r2SCAN run on CdN4Zr6 (space group Cmcm), neutral N vacancy defect (Vac_N), N-rich regime finished: formation enthalpy = 3.61 eV
r2SCAN run on CuHg2GaS4 (space group Pmn21) finished: theoretical band gap = 0.25 eV
r2SCAN run on UCo4B (space group P6/mmm), (11-21) surface finished: specific surface energy = 2.46 J/m2
HSEsol run on Ga2PbSe2Te2 (space group Cccm) finished: ΔHf = -0.54 eV/atom
r2SCAN run on Li10O9Zn4 (space group P4_2/nmc) finished: r2SCAN high-frequency relative permittivity = 3.24
HSEsol run on HgCd3O4 (space group Pmn21) finished: theoretical band gap = 0.47 eV
r2SCAN+rVV10 run on BaSrZrNbO6 (space group F-43m) finished: bulk elastic modulus = 180 GPa
r2SCAN run on AgAl7Ba2 (space group P-4m2) finished: minimum swap energy ΔE_swap over pairs of unlike atoms = -0.16 eV